According to PBEsol, a neutral ruthenium monovacancy (V_Ru) in Ru3Te8 in R-3, No. 148 (supercell size: 33 atoms, chemical potential limit: Ru-rich) has a formation energy E_f of 1.2 eV.